Simulation summary

When the gas-phase reaction Mo(CF3)F5 → MoF5 + CF3 is calculated with PBE0-D3(BJ), the bond dissociation enthalpy at 298 K is 78.4 kJ/mol and the reaction entropy at 298 K and 1 bar is 201 J/(mol K).